{"formula": "zircon-type HfSiO4", "case": "Ti–Si defect pair (Ti_Hf–Si_Hf), charge -1, spin 1/2, about Cs symmetry, nucleus: Si with 4 O at 1.63 to 1.65 Å, 3.12 Å from the atom with the most spin", "xc": "DFT-HSE06", "remark": "the isotropic part lacks core polarization", "eigenvalue of A(²⁹Si) closest to zero [MHz]": -4.78, "²⁹Si hyperfine parameter A2 (principal values ordered by magnitude) [MHz]": -5.21, "²⁹Si HF tensor principal value Aii (largest in magnitude) [MHz]": -6.86}
{"formula": "SiC", "sg": "P6_3mc", "case": "substitutional Cl on the C site at the C-core vacancy-type Frank partial, 4H polytype, b = 1/4[0001], u = ⟨11-20⟩, stacking-fault plane (0001), lowest-energy core model found, linear defect density 1 per 12.3 Å", "xc": "DFT-r2SCAN", "remark": "this method missed its lab check in Si", "defect–dislocation binding energy at EF = EV + 0.57 eV, positive for attraction [eV]": 1.68, "defect–dislocation binding energy at EF = EV + 1.74 eV, positive for attraction [eV]": 4.64}
{"formula": "gaseous Hf(NHMe)(NMe2)3", "case": "name: tris(dimethylamido)(methylamido)hafnium", "xc": "binary-encounter-Bethe (BEB) theory on G0W0 levels//ωB97X-D3(BJ)", "remark": "not checked against measurements", "maximum total ionisation cross section by electron impact [Å²]": 37.9, "electron energy at the peak of the ionisation cross section [eV]": 72}
{"formula": "the reaction (CH3)2NNH2* → N(CH3)2* + NH2* on Ru(0001) precovered with 5.9 Cl per nm²", "case": "1.02 nm² cell", "xc": "optB88-vdW//rev-vdW-DF2", "remark": "the same calculation in rev-vdW-DF2 missed its lab check on clean surfaces' barriers", "energy barrier for the surface reaction from the adsorbed initial state [eV]": 0.59, "difference in gas-referenced transition-state energy between the covered and clean surfaces (covered − clean) [eV]": 0.54}
{"formula": "amorphous In-Ga-Zn-O (In:Ga:Zn = 1:3:2)", "case": "O atom (bonded to 3 Ga at 1.79 to 2.02 Å), pristine, quenched model 6", "xc": "r2SCAN with semicore states", "remark": "such values missed their lab check; a learned potential made the glass", "nuclear quadrupole coupling constant C_Q of ¹⁷O [MHz]": 6.43}
{"formula": "O diffusion along the coincidence-site-lattice interface between Ir(111) and β-Si3N4(0001)", "case": "lattices matched 25:3 by surface cells, in-plane rotation 30°, Si3N4 lattice strained to fit by 3.2% and 3.2%", "xc": "DFT-r2SCAN", "remark": "this method missed its lab check; an idealized interface", "E(substitutional O) − E(most stable O state there) [eV]": 0.00}
{"formula": "near-interfacial germanium vacancy in a SiO2/Si0.5Ge0.5 heterostructure ((001) orientation, Si0.5Ge0.5 strained to match Si)", "case": "depth in Si0.5Ge0.5 = 3.3 Å relative to interface 2, first-shell neighbours 2×Ge, 2×Si", "xc": "HISS", "remark": "one site in one model; a nearby site is lower; a lower state of another sort isn't counted; not converged with the cell's size; the same calculation in HSE06 missed its lab check", "(0/-1) charge transition level above the VBM of Si0.5Ge0.5 [eV]": 0.22}
{"formula": "densified glassy SiO2", "case": "reaction Si-O + H2 → Si-H + H-O of one molecule with one Si-O bond, scission of a representative 1.63 Å bond, with 4 O around the attacked silicon and 2 Si subtending 131° at the leaving oxygen", "xc": "PBE0-D3(BJ) on r2SCAN+rVV10 geometries", "remark": "barely checked against measurements; the glass is a bond-switching model; probably about 0.2 eV too low, to judge by coupled cluster on molecules; a higher saddle may lie on the way", "E(TS) − E(free molecule) − E(empty glass) [eV]": 2.61, "activation energy relative to the molecule's lowest-energy state next to the bond [eV]": 2.64}
{"formula": "hydroxylated anatase TiO2(001), with 4.7 terminal OH per nm²", "case": "Si atom (in Cl3Si; bonded to 3 Cl, and to O of the surface) of the adsorbed product of the step O-H* + SiCl4 → O-SiCl3* + HCl, coverage 0.78 per nm²", "xc": "PBEsol ΔSCF on r2SCAN+rVV10 geometries", "remark": "its lab check passed, but had no case like this; the real surface's full reconstruction is left out; the product may have lower forms", "Si 2p3/2 BE (vs. E_vac of the adsorbate-free surface, one-point calibration to experiment) [eV]": 108.51}
{"formula": "reaction HF + Al(OH)2(OAlCl2(H2O))(H2O) → AlFCl2(H2O) + Al(OH)3(H2O) in water", "case": "1 M undissociated species in pure water, implicit solvent only", "xc": "ωB97M-V/C-PCM//B3LYP-D4", "remark": "checked against only a few measurements", "ΔG at 25 °C [kJ/mol]": -0.4}
{"formula": "reaction Ru(acac)3* → Ru(acac)2* + acac* on Al/Ru-terminated RuAl(110)", "case": "acac: acetylacetonate", "xc": "optB88-vdW//rev-vdW-DF2", "remark": "the same calculation in rev-vdW-DF2 missed its lab check", "energy barrier for the surface reaction from the adsorbed initial state [eV]": 0.50, "transition-state energy relative to the gas-phase reactant [eV]": -3.51}
{"formula": "p(2×2)-O on Ir(111) at a quarter monolayer in fcc hollows", "case": "band of the antisymmetric Ru-C stretch of CH bonded to two C and Ru (mixed with the symmetric Ir-C stretch of CH bonded to two C and Ir; skeletal bend at CH bonded to two C and Ru; 2 modes per cell) at the reacting site after the step RuCp2 → Ru(C5H5)* + C5H5*, supercell cross-section 1.0 nm²", "xc": "DFT-PBEsol", "remark": "not checked against measurements; the product may have lower forms", "IR intensity per cell with the field normal to the surface [km/mol]": 1.1}
{"formula": "TiSi2", "sg": "Fddd", "case": "C54 (b < a < c), compression along [100] with the remaining stresses relaxed", "xc": "DFT-r2SCAN", "E_strain at 0.8% compressive strain [meV atom⁻¹]": 0.9, "E_strain at 2% compressive strain [meV atom⁻¹]": 6.0, "E_strain at 4% compressive strain [meV atom⁻¹]": 25.5, "E_strain at 6% compressive strain [meV atom⁻¹]": 61.1, "E_strain at 8% compressive strain [meV atom⁻¹]": 115.2, "E_strain at 10% compressive strain [meV atom⁻¹]": 190.4}
{"formula": "In dangling bond (backed by two P and one O) with Si in place of the In near the interface of Al2O3 on In-terminated InP(001)", "case": "depth 0.4 Å in InP from interface 1, upper cation-terminated InP(001)/Al2O3 interface", "xc": "TASK", "remark": "one site in one model; shallow levels aren't counted; the defect moves or rebonds away from this site", "stable charge state at the VBM of InP [e]": 2, "stable charge state for the Fermi level at the InP conduction band minimum [e]": 0.00}
{"formula": "adsorbed Pt monomer on Cu(110) stretched biaxially by 1.5%", "xc": "transition-state theory on RPBE with r2SCAN+rVV10's prefactor", "remark": "not checked against measurements; the prefactor is assumed, and may be tenfold off", "rate per path of the adatom exchange mechanism with a surface-layer atom at 25 °C [s⁻¹]": 5.1e+06, "rate per path of the adatom exchange mechanism with a surface-layer atom at 100 °C [s⁻¹]": 6.7e+07, "rate per path of the adatom exchange mechanism with a surface-layer atom at 250 °C [s⁻¹]": 1.2e+09, "rate per path of the adatom exchange mechanism with a surface-layer atom at 400 °C [s⁻¹]": 6.3e+09}
{"formula": "Si", "sg": "Fd-3m", "case": "interstitial Ta at the 90° Shockley partial, Burgers vector 1/6⟨112⟩, line along ⟨110⟩, glide plane (111), core structure: glide set, with the single-period reconstruction, one defect per 15.4 Å of line", "xc": "DFT-r2SCAN", "remark": "this method missed its lab check; the clean core has a lower form, which was corrected for", "defect–dislocation binding energy at EF = EV + 0.08 eV, positive for attraction [eV]": 0.88, "defect–dislocation binding energy at EF = EV + 0.59 eV, positive for attraction [eV]": 0.88}
{"formula": "Al3Ru2", "sg": "I4/mmm", "case": "Mg dopant on a Ru site (Mg_Ru)", "xc": "DFT-r2SCAN", "Bader charge on Mg [e]": 1.57, "local magnetic moment on Mg [μ_B]": 0, "Ω_rel [Å3]": 7.1, "shortest magnesium-aluminum distance [angstrom]": 2.70, "shortest magnesium-ruthenium distance [angstrom]": 2.76}
{"formula": "fivefold-coordinated site on GaF3(01-12)", "case": "reaction Ga* + 3 F* + HBr(g) → Ga vacancy + GaF2Br(g) + HF(g) at a top Ga atom (originally bonded to 5 F), 2.01 nm^2 surface supercell", "xc": "ωB97M-V//r2SCAN+rVV10", "remark": "r2SCAN+rVV10 missed its lab check on which materials etch", "overall ΔE per removed atom [eV]": 3.97}
{"formula": "Pca21 ZrO2 with N replacing 3.12% of the anions and Cl replacing 3.12% of the anions", "case": "zero stress, Zr32O60N2Cl2 supercell, single domain, axis 1 ∥ long axis, axis 3 ∥ P (fluorite reference)", "xc": "r2SCAN+rVV10", "remark": "not checked against measurements", "piezoelectric stress constant e33 [C m⁻²]": -1.57, "piezoelectric stress constant e31 [C m⁻²]": -1.72, "piezoelectric stress constant e32 [C m⁻²]": -1.94, "piezoelectric stress constant e15 [C m⁻²]": -0.30, "piezoelectric stress constant e24 [C m⁻²]": 0.63}
{"formula": "alpha-Al2O3", "sg": "R-3c", "case": "C on O's site next to Si on Al's site, charge +2, spin 1/2, about C1 symmetry, nucleus: O with 1 Si at 1.78 Å and 3 Al at 1.86 to 2.13 Å, 2.63 Å from the atom with the most spin", "xc": "DFT-HSE06", "oxygen-17 hyperfine interaction tensor eigenvalue closest to zero [MHz]": -5.77, "¹⁷O A-tensor eigenvalue of intermediate magnitude [MHz]": -5.85, "¹⁷O principal hyperfine coupling constant (largest in magnitude) [MHz]": -19.3, "core-polarization contribution to the ¹⁷O isotropic hyperfine coupling constant [MHz]": 3.30}
{"formula": "amorphous In-Ga oxide (In:Ga = 1:5)", "case": "12 In atoms, defect-free, quenched sample 6", "xc": "r2SCAN with semicore states", "remark": "such values missed their lab check, which had only other elements; a learned potential made the glass", "absolute indium-115 quadrupolar coupling C_Q averaged over all indium atoms [MHz]": 227, "site-averaged magnitude of the ¹¹⁵In NMR quadrupolar coupling C_Q (5 sites with 5 O in the first coordination shell) [MHz]": 265, "site-averaged magnitude of the ¹¹⁵In NMR quadrupolar coupling C_Q (7 sites with 6 O in the first coordination shell) [MHz]": 201}
{"formula": "monoclinic Ga2O3", "case": "Sn–Li defect pair (Sn_Ga–Li_Ga), charge +1, spin 1, on the Ga site with 4 O at a mean 1.84 Å and the Ga site with 6 O at a mean 2.00 Å, about Cs symmetry, nucleus: Ga with 4 O at 1.82 to 1.86 Å, 3.31 Å from the atom with the most spin, mean of 2 alike", "xc": "PBEsol on HSE06 geometries", "Voronoi spin population of the atom [electrons]": -0.001}
{"formula": "amorphous In-Ga-Zn-O (In:Ga:Zn = 1:1:2)", "case": "O atom (of a hydroxyl; neighbours Zn at 1.99 Å (which has 4 O), In at 2.27 Å (6 O), In at 2.36 Å (6 O); H at 0.967 Å; 0.97 Å from the defect) at interstitial H (charge +1; as a hydroxyl; nearest metals Zn at 2.4 Å, In at 2.6 Å, In at 2.7 Å, Zn at 2.9 Å and Zn at 3.0 Å)", "xc": "HSE06 ΔSCF on r2SCAN geometries", "remark": "a learned potential made the glass; without the cell's charged background, about 0.2 eV higher per unit of positive charge", "O 1s core-level shift (CLS) from the mean O binding energy in the pristine film [eV]": 1.81}
{"formula": "wurtzite AlN", "sg": "P6_3mc", "case": "S–Ca defect pair (S_N–Ca_Al), charge +1, spin 1/2, about Cs symmetry, nucleus: Al with 4 N at 1.86 to 1.90 Å, 1.9 Å from the atom with the most spin, mean of 2 alike", "xc": "DFT-HSE06", "remark": "the isotropic part lacks core polarization", "²⁷Al Fermi contact coupling A_iso [MHz]": -28.0, "b(²⁷Al) = (A∥ − A_iso)/2 [MHz]": 0.78}